First-principles data

Task: estimate the ωB97M-V/SMD//B3LYP-D4 result for the aqueous transformation of the reactants HF and In(OH)2(NHInF2(H2O))(H2O) into the products In(OH)2(NH2)(H2O) and InF3(H2O) (in pure water, 1 M undissociated molecules, continuum solvation only) (remark: checked against only a few measurements; the continuum hydrates HF too weakly).
Answer: Gibbs energy of reaction at 25 °C -22.2 kJ/mol and electronic energy of reaction -3.7 kJ/mol

Q: What does DLPNO-CCSD(T)/CBS//B3LYP-D4 plus ωB97M-V/SMD solvation give for the formation of AsH3 and AlF(OH)2(H2O) from HF and Al(OH)2(AsH2)(H2O) in aqueous solution (in pure water, 1 M undissociated molecules, continuum solvation only) (remark: checked against only a few measurements; the continuum hydrates HF too weakly)?
A: The Gibbs energy of reaction at 25 °C is -141.9 kJ/mol.

Task: estimate the PBE0-D3(BJ)/SMD//B3LYP-D4 result for the aqueous reaction Si(OH)2(CH3)(OSiH3) + S(O)2(OH)(OOH) → Si(OH)2(OCH3)(OSiH3) + H2SO4 (undissociated molecules at 1 mol/L in pure water, no explicit solvent) (remark: checked against only a few measurements).
Answer: Gibbs energy of reaction at 25 °C -342.6 kJ/mol

Q: What does ωB97M-V/SMD//B3LYP-D4 give for the aqueous reaction B(NH2)2(NHB(OH)(NH2)) + H3PO4 → B(NH2)3 + P(O)(OH)2(OB(OH)(NH2)) (in pure water, 1 M undissociated molecules, continuum solvation only) (remark: checked against only a few measurements)?
A: The Gibbs energy of reaction at 25 °C is -27.1 kJ/mol and the electronic energy of reaction is -27.1 kJ/mol.

Task: estimate the ωB97M-V/C-PCM//B3LYP-D4 result for the aqueous reaction S(O)2(OH)(OOH) + H16OSi10 (SMILES O[SiH]1[SiH]2[SiH2][SiH]3[SiH2][SiH]([SiH2]2)[SiH2][SiH]1[SiH2]3) → H2SO4 + H16O2Si10 (SMILES O[SiH]1O[SiH]2[SiH2][SiH]3[SiH2][SiH]([SiH2]2)[SiH2][SiH]1[SiH2]3) (undissociated molecules at 1 mol/L in pure water, no explicit solvent) (remark: checked against only a few measurements).
Answer: Gibbs energy of reaction at 25 °C -522.6 kJ/mol

Q: What does LC-ωPBE-D3(BJ)/SMD//B3LYP-D4 give for the formation of SnF4 and Sn(OH)3(NH2) from HF and Sn(OH)3(NHSnF3) in aqueous solution (in pure water, 1 M undissociated molecules, continuum solvation only) (remark: checked against only a few measurements; the continuum hydrates HF too weakly)?
A: The Gibbs energy of reaction at 25 °C is -5.1 kJ/mol.

Q: What does ωB97M-V/SMD//B3LYP-D4 give for the aqueous reaction H2O + H16GeO2Si9 (SMILES [OH][Ge]1([OH])[SiH]2[SiH2][SiH]3[SiH2][SiH]([SiH2]2)[SiH2][SiH]1[SiH2]3) → H18GeO3Si9 (SMILES [OH][Ge]([OH])([OH])[SiH]1[SiH2][SiH]2[SiH2][SiH2][SiH2][SiH]([SiH2]2)[SiH2]1) (in pure water, 1 M undissociated molecules, continuum solvation only) (remark: checked against only a few measurements)?
A: The Gibbs energy of reaction at 25 °C is 0.7 kJ/mol and the electronic energy of reaction is -22.4 kJ/mol.

Q: What does ωB97M-V/SMD//B3LYP-D4 give for the formation of HfF3(OOH) and Hf(OH)4 from H2O2 and Hf(OH)3(OHfF3) in aqueous solution (in pure water, 1 M undissociated molecules, continuum solvation only) (remark: checked against only a few measurements)?
A: The Gibbs energy of reaction at 25 °C is 11.2 kJ/mol and the electronic energy of reaction is 19.5 kJ/mol.

Task: estimate the ωB97M-V/C-PCM//B3LYP-D4 result for the aqueous reaction H2O2 + H16GeOSi9 (SMILES O[Si]12[SiH2][SiH]3[SiH2][SiH]([SiH2][SiH]([SiH2]3)[GeH2]1)[SiH2]2) → H2O + H16GeO2Si9 (SMILES O[Si]12[O][GeH2][SiH]3[SiH2][SiH]([SiH2][SiH]([SiH2]3)[SiH2]1)[SiH2]2) (in pure water, 1 M undissociated molecules, continuum solvation only) (remark: checked against only a few measurements).
Answer: Gibbs energy of reaction at 25 °C -424.8 kJ/mol

Q: What does r2SCAN-D4/SMD//B3LYP-D4 give for the aqueous reaction H2O + Hf(OH)3(NHHf(OH)3) → Hf(OH)3(NH2) + Hf(OH)4 (undissociated molecules at 1 mol/L in pure water, no explicit solvent) (remark: checked against only a few measurements)?
A: The Gibbs energy of reaction at 25 °C is -63.0 kJ/mol.

Q: What does LC-ωPBE-D3(BJ)/SMD//B3LYP-D4 give for the reaction H3PO4 + SiF3(OAl(OH)2(H2O)) → SiF3(OP(O)(OH)2) + Al(OH)3(H2O) in aqueous solution (in pure water, 1 M undissociated molecules, continuum solvation only) (remark: checked against only a few measurements)?
A: The Gibbs energy of reaction at 25 °C is 52.3 kJ/mol.

Q: What does LC-ωPBE-D3(BJ)/SMD//B3LYP-D4 give for the aqueous reaction Si(CH3)3(OSi(OH)3) + H3PO4 → Si(OH)(CH3)3 + Si(OH)3(OP(O)(OH)2) (undissociated molecules at 1 mol/L in pure water, no explicit solvent) (remark: checked against only a few measurements)?
A: The Gibbs energy of reaction at 25 °C is 14.1 kJ/mol.

Q: What does DLPNO-CCSD(T)/CBS//B3LYP-D4 plus ωB97M-V/SMD solvation give for the formation of SiF(OH)3 and SiH3(PH2) from HF and Si(OH)3(SiH2PH2) in aqueous solution (in pure water, 1 M undissociated molecules, continuum solvation only) (remark: checked against only a few measurements; the continuum hydrates HF too weakly)?
A: The Gibbs energy of reaction at 25 °C is -158.7 kJ/mol.

Q: What does DLPNO-CCSD(T)/CBS//B3LYP-D4 plus ωB97M-V/SMD solvation give for the aqueous reaction H3PO4 + Sc(OH)2(OScCl2(H2O))(H2O) → ScCl2(OP(O)(OH)2)(H2O) + Sc(OH)3(H2O) (in pure water, 1 M undissociated molecules, continuum solvation only) (remark: checked against only a few measurements)?
A: The Gibbs energy of reaction at 25 °C is 6.8 kJ/mol.

Task: estimate the ωB97M-V/SMD//B3LYP-D4 result for the formation of NH3 and AlFCl2(H2O) from HF and AlCl2(NH2)(H2O) in aqueous solution (in pure water, 1 M undissociated molecules, continuum solvation only) (remark: checked against only a few measurements; the continuum hydrates HF too weakly).
Answer: Gibbs energy of reaction at 25 °C -18.2 kJ/mol and electronic energy of reaction -12.4 kJ/mol

Q: What does ωB97M-V/SMD//B3LYP-D4 give for the formation of CH3COOH and SiF2(OH)(OCH2SiH3) from CH3C(O)OOH and SiF2(OH)(CH2SiH3) in aqueous solution (in pure water, 1 M undissociated molecules, continuum solvation only) (remark: checked against only a few measurements)?
A: The Gibbs energy of reaction at 25 °C is -299.4 kJ/mol and the electronic energy of reaction is -306.3 kJ/mol.

Task: estimate the PBE0-D3(BJ)/SMD//B3LYP-D4 result for Si(OH)2(CH3)(OSiH3) + H3PO4 → CH4 + Si(OH)2(OSiH3)(OP(O)(OH)2) in aqueous solution (in pure water, 1 M undissociated molecules, continuum solvation only) (remark: checked against only a few measurements).
Answer: Gibbs energy of reaction at 25 °C -86.6 kJ/mol

Task: estimate the r2SCAN-D4/SMD//B3LYP-D4 result for the formation of H2S and Zn(OH)2(H2O)2 from H2O and Zn(OH)(SH)(H2O)2 in aqueous solution (in pure water, 1 M undissociated molecules, continuum solvation only) (remark: checked against only a few measurements).
Answer: Gibbs energy of reaction at 25 °C 49.5 kJ/mol

Q: What does DLPNO-CCSD(T)/CBS//B3LYP-D4 plus ωB97M-V/SMD solvation give for the formation of Si(OH)(CH3)3 and H2O from SiH(CH3)3 and H2O2 in aqueous solution (in pure water, 1 M undissociated molecules, continuum solvation only) (remark: checked against only a few measurements)?
A: The Gibbs energy of reaction at 25 °C is -446.6 kJ/mol.